| Crystal | Case | Functional | Remark | Result | expt. |
|---|---|---|---|---|---|
| the second intermediate in the aqueous cleavage of the Si-O bond of Si(OH)3-OB(OH)2 (a cluster model of borosilicate glass) by HF2⁻ | 3 further explicit waters, etchant at 1 mol/L, associative path; at this point: adduct | ωB97M-V/SMD//B3LYP-D4 | - | Si-O Wiberg bond order (bond to the leaving group) 0.32; intrinsic atomic orbital charge on the central Si 1.94 e; intrinsic atomic orbital charge on the leaving O -0.73 e; Si-F Wiberg bond order (new bond) 0.53 | - |
| elementary step SiClF2* → SiClF* + F* at the Ni/Si-terminated (111) surface of NiSi | - | rev-vdW-DF2 | not checked against measurements | reaction energy (each species adsorbed separately) -0.36 eV | - |
| a-In-Ga-O (cation ratio In:Ga = 3:1) | O atom (of a hydroxyl; neighbours In at 2.15 Å (which has 6 O), In at 2.19 Å (5 O); H at 0.972 Å; 0.97 Å from the defect) at interstitial H (charge -1; as a hydroxyl; nearest metals In at 2.6 Å, In at 2.6 Å, In at 3.2 Å, Ga at 3.2 Å and In at 3.3 Å) | r²SCAN | not checked against measurements; a learned potential made the glass; it may ionize in a larger cell; metals trap two of the electrons, and in HSE06 such forms are almost never as stable as charge +1; without the cell's charged background, about 0.2 eV higher per unit of positive charge; with the core hole its sign may differ | initial-state O 1s binding-energy shift (relative to its element's mean in the defect-free film) 0.34 eV; initial-state O 1s binding-energy shift (relative to the same atom without the defect) 0.00 eV | - |
| Si | substitutional lithium atom | DD-RSH-CAM | - | transition level above valence band (+1/0) 0.17 eV; transition level below conduction band (+1/0) 0.92 eV; transition level above valence band (0/-1) 0.62 eV; transition level below conduction band (0/-1) 0.47 eV | Si (Fd-3m): defect level below the conduction band = 0.033 eV (for Li, 300 K, donor) |